Simulation summary

According to DFT-LDA, Ag₂Au₆Cu₂Mn in C2/m (remark: doubtful: it includes the strain energy of another functional's geometry) has a mixing energy relative to MnAu₈Cu₂ and MnAg₈Cu₂ in the C2/m structure of -15.18 meV per atom.